First-principles data

[DFT-PBE] FeMn2Ni4 (R-3m), on the lattice of FePt2Ni4: D(E) averaged from about 0.2 eV below to about 0.2 eV above E_F = 1.495 states/eV per atom, spin polarization near E_F = -46.21 %, maximum site-projected spin moment = 2.951 Bohr magnetons
[DFT-PBE] orthorhombic nickel monogermanide, shear strain of +1.12% between the [001] and [010] directions (remark: doubtful: the k-mesh, or the interpolation on it, may be too coarse): D(E) averaged from about 0.2 eV below to about 0.2 eV above E_F = 0.303 states/eV per atom